## TiN (Fm-3m), under a constant hydrostatic tension of 2 GPa, in tension along [111], other stresses relaxed, stress and strain counted from the hydrostatic state
PBEsol results
remark: not checked against measurements; in r2SCAN an instability sets in before the peak
ideal strength in tension (first peak of the true stress vs. strain curve): 106.9 GPa
engineering tensile strain at peak stress: 42.5 %

## the reaction TaCl* → Ta* + Cl* on Si-terminated TaSi2(10-12)
rev-vdW-DF2 results
r(Ta···Cl) of the scissile bond in the transition structure: 3.43 angstrom
abs(ν_imag) at the TS, rigid slab: 131 cm^-1
transition-state net Bader charge of the adsorbate: 0.06 e
ZPE correction to E_a,fwd: -0.01 eV

## ion-pair production in the gas phase (e + Mo(CO)(NO) → Mo(CO)⁺ + NO⁻ + e)
B2GP-PLYP-D3(BJ)//ωB97X-D3(BJ) results
remark: not checked against measurements; a ground state's spin is unsure; spin-contaminated
thermochemical threshold at 0 K: 9.00 eV

## interstitial H in non-crystalline In-Zn oxide of metal ratio In:Zn = 5:1
r2SCAN results
remark: a learned potential made the glass; not checked against measurements; the RPA puts such levels lower in energy; some of its traps are shallow in r2SCAN, and may ionise in a larger cell
σ over samples of E(+1/-1), each charge state at its most stable site: 0.23 eV

## H-capped silicon (100)-(2×1) surface, one H on each atom of the dimers, reaction HfCpCl3 → Hf(C5H5)Cl2* + Cl* (opening one of the surface's Si-Si bonds; HfCpCl3 = trichloro(cyclopentadienyl)hafnium), 1.18 nm² cell, gas at 10 Pa
transition-state theory on optB88-vdW//r2SCAN+rVV10 results
remark: r2SCAN+rVV10 missed its lab check on sticking probabilities; the product can fall back, so it assumes a further step that takes 1 s; with estimated vibrations
log10 of the net turnover frequency in s⁻¹ at 150 °C, neglecting competing reactions: -19.1
log10 of the net turnover frequency in s⁻¹ at 250 °C, neglecting competing reactions: -18.3
log10 of the net turnover frequency in s⁻¹ at 350 °C, neglecting competing reactions: -17.7
log10 of the net turnover frequency in s⁻¹ at 450 °C, neglecting competing reactions: -17.3

## glassy InGaZnO4, Ga atom (bonded to 5 O; 3.53 Å from the defect) at interstitial H (charge -1; as H on metal; nearest metals Zn at 1.6 Å, In at 2.1 Å, Zn at 2.8 Å, In at 3.0 Å and Ga at 3.3 Å)
r2SCAN results
remark: such values missed their lab check; a learned potential made the glass; usually not the lowest form at this charge
⁷¹Ga QCC (C_Q): 11.8 MHz
asymmetry η_Q of the quadrupole coupling tensor: 0.47

## amorphous Al2O3 with 7.2 OH per nm², full inhibitor layer of acetic acid (bound by AcOH + OH* → C2H3O2* + H2O), 1.11 nm² cell, 5.4 molecules per nm²
rev-vdW-DF2//r2SCAN+rVV10 results
remark: r2SCAN+rVV10 missed its lab check on layers' densities and losses; one patch of a glass that a learned potential made; the full layer is unfavourable at 200 °C and 100 Pa; the slab has a lower form
average reaction energy per molecule: -0.29 eV
reaction energy for re-adsorption of the most weakly bound molecule: 0.11 eV

## rutile GeO2 (P42/mnm), In_Ge defect, charge -1, no free-carrier scattering, 1e20 defects/cm³, averaged over directions
r2SCAN + T-matrix and Boltzmann transport results
remark: this method missed its lab check on dopants that give free carriers; the defect's scattering is probably a little low
phonon thermal conductivity at room temperature with mean free paths limited to 20 nm by boundary scattering: 13.1 W m⁻¹ K⁻¹
phonon thermal conductivity at room temperature with mean free paths limited to 100 nm by boundary scattering: 22.2 W m⁻¹ K⁻¹
phonon thermal conductivity at room temperature with mean free paths limited to 1000 nm by boundary scattering: 33.3 W m⁻¹ K⁻¹

## β-Ga2O3 (C2/m) with substitutional Sn_Ga at a concentration of 1.6×10²¹ cm⁻³ (4.17% of Ga sites), periodic array of neutral dopants, site beside 6 O, at the undoped r2SCAN lattice, site symmetry m, no spin-orbit coupling
r2SCAN results
remark: not checked against measurements
calculated undoped band-gap energy E_g0: 2.964 eV

## Pt (Fm-3m), one chlorine atom captured by a single vacancy, Cl next to 9 Pt
RPBE on rescaled r2SCAN geometries results
remark: not checked against measurements; run without spin, though r2SCAN would give the crystal moments; the small cell strains the interstitial, raising its energy
E_b of interstitial Cl to the vacancy (no ZPE, E_b > 0 for attraction): 3.02 eV
energy released when the vacancy captures an interstitial Cl atom (positive if exothermic, with r²SCAN zero-point correction): 3.06 eV

## NiSi2 (Fm-3m), anti-site disordering, long-range order parameter 0.89, where 1 is ordered and 0 random
PBEsol results
shortest Ni–Ni distance: 2.41 angstrom
smallest separation between any nickel atom and its nearest silicon neighbour: 2.21 angstrom
shortest Si–Si distance: 2.39 angstrom

## polar orthorhombic (space group No. 29) ZrO2 co-substituted with Al (6.25% of cation sites) and Ga (6.25% of cation sites) plus compensating O-site vacancies (3.12% of O sites), stress-free, one quasi-random Zr28Al2Ga2O62 cell, single domain, axis 1 the long one and 3 along the polarization as counted from fluorite
r2SCAN+rVV10 results
remark: not checked against measurements; the polar phase is strongly distorted
elastic stiffness constant C44: 66 GPa
elastic stiffness constant C55: 49 GPa
elastic stiffness constant C66: 64 GPa